Simulation summary

When MgO (Fm-3m) is measured, the band gap is 7.8 eV (direct). hybrid DFT (HSE06) predicts that MgO [P6_3/mmc] has a calculated band gap of 5.92 eV. hybrid DFT (HSE06) predicts that Mg2SeS [R-3m] has a calculated band gap of 2.91 eV. hybrid DFT (HSE06) gives K12Hg2BiTe5 [R-3m] a calculated band gap of 1.04 eV. hybrid DFT (HSE06) gives Al3SiCN3 [Cmc2_1] a calculated band gap of 4.57 eV. hybrid DFT (HSE06) gives Zn15PdTe15 [Pmn2_1] a calculated band gap of 1.52 eV. DFT (r2SCAN) predicts that CaNiSb [P-6m2] (ISPIN = 1) has a calculated band gap of 0.00 eV. hybrid DFT (HSE06) gives TlScSiSeS3 [P2_12_12_1] a calculated band gap of 2.74 eV. hybrid DFT (HSE06) predicts that NaGaSi2O6 [Pbca] has a calculated band gap of 6.38 eV. hybrid DFT (HSE06) gives Ca2Si3O8 [P2_1/c] a calculated band gap of 6.37 eV. hybrid DFT (HSE06) predicts that W8Sb3As3Se16 [P3] has a calculated band gap of 1.33 eV. r²SCANh predicts that PbLu15W7ReO48 [P1] has a calculated band gap of 2.59 eV. r²SCAN+rVV10 gives Pb26BeS27 [P3m1] a calculated band gap of 0.79 eV.